Computed values

Crystal	Space group	System	Method	Remark	Result
Ag₂GeHgS₂Te₂	C2, No. 5	-	G₀W₀@r2SCAN (with r2SCAN's spin-orbit coupling added)	-	calculated minimum direct band gap (G0W0+SOC) 0.74 eV; calculated minimum direct gap minus fundamental gap from G0W0 with spin-orbit coupling 0.02 eV
BeTe₂Zn	I4̄2d, No. 122	-	HSE06	-	calculated lowest direct bandgap 2.84 eV; calculated Eg^SOC 2.46 eV; volumetric mass density 5.38 g cm⁻³; decomposition energy ΔEd (compound minus competing phases) 11 meV atom⁻¹
orthorhombic LuFeO3	Pnma	(121) surface	PET-MAD	-	E_ads(H₂, molecular) (MLIP energies and geometries) -0.35 eV
Y8Sc7GaO24	P-1	(201) surface	r²SCAN	-	ionization potential 6.38 eV
Br₂Na₄O	I4/mmm, No. 139	-	HSE06	-	calculated lowest direct bandgap 3.47 eV
ScZn11Al	C2/m	-	RPBE	relaxed again to a volume 8% larger than its try's	RPBE adsorption energy of Cl -1.51 eV
O₈TiW₂	C2/c, No. 15	-	G₀W₀@r2SCAN	-	calculated smallest vertical QP gap minus fundamental QP gap (G₀W₀ without e–h interaction) 0.00 eV
RhSbTe	P213	-	r2SCAN+rVV10	-	shear modulus of elasticity 75 GPa; Young's modulus E 185 GPa
Ag₂AlGaO₄	P2/m, No. 10	-	HSE06	-	calculated lowest direct bandgap 2.43 eV; calculated Eg^SOC 2.39 eV
Cu₂HgS₄Si	Pmn2₁, No. 31	-	derived from a search for surface states (r2SCAN)	may differ on a face or cut of like energy	fraction of the bulk semilocal band gap retained at the surface 98 %
Rh₂Y₂Zn	Immm, No. 71	-	r²SCAN	-	volumetric mass density 7.54 g cm⁻³; decomposition energy ΔEd (compound minus competing phases) -14 meV atom⁻¹; cohesion energy 4.93 eV/atom; density of states at the Fermi level 0.49 per eV per atom
monoclinic calcium dicarbide-III	-	-	r2SCAN+rVV10	-	magnetization M 0.00 μ_B/atom
Hf3BN2	P-3m1	-	r²SCAN	-	shear modulus of elasticity 161 GPa; Young's modulus E 392 GPa
As₂₃Ir₈Se	Pm, No. 6	-	r²SCAN	-	volumetric mass density 8.93 g cm⁻³; decomposition energy ΔEd (compound minus competing phases) 28 meV atom⁻¹; cohesion energy 4.39 eV/atom
BaAl2Si2O8	C2/c	-	HSE06	-	calculated lowest direct bandgap 6.67 eV
MgRb₂SnTe₄	I4̄2m, No. 121	gap: HSE06, wavelength: 589, thickness: 500	an independent-particle absorption spectrum (r2SCAN, shifted to HSE06's gap)	-	calculated absorption onset offset E_onset − Eg 0.66 eV; refractive index at a wavelength of 589 nm 2.75; Δn at 589 nm 0.304
NaRhTe2	P-3m1	(0001) surface	r²SCAN	-	r2SCAN E_ads(H₂O, molecular) -0.75 eV
Heusler AuCuZn₂	-	(110) surface plane	the study of adsorption in BEEF-vdW (on RPBE's structures)	-	BEEF-vdW ensemble standard deviation of the OH adsorption energy 0.26 eV; σ_BEEF-vdW(ΔE_ads(Cl)) 0.17 eV; BEEF-vdW ensemble spread of the difference between the Cl* and OH* binding energies 0.16 eV
Mn11Sn8	Pnma	(100) surface	r²SCAN	-	workfunction 4.23 eV
CoGeLiTi	F4̄3m, No. 216	(110) surface plane, no spin	r²SCAN	-	surface formation energy 1.87 J/m2
MoRh₂	Pnma, No. 62	(103) surface plane	r²SCAN	-	workfunction 4.71 eV
AlDyFe₂	P3̄m1, No. 164	(101̄0) surface plane	r²SCAN	on (10−10), next to Dy and Fe	dissociation barrier of adsorbed N₂ (r2SCAN) 0.81 eV; N₂ dissociated-state energy with the fragments next to each other (r2SCAN meta-GGA) -3.18 eV; N₂ dissociation TS energy (r2SCAN) -0.835 eV
tricalcium uranate (Ca₃UO₆)	R3̄, No. 148	-	r²SCAN	-	bulk modulus 103 GPa
GdSi2	P6/mmm	(10-11) surface	RPBE	-	RPBE adsorption energy of H 0.08 eV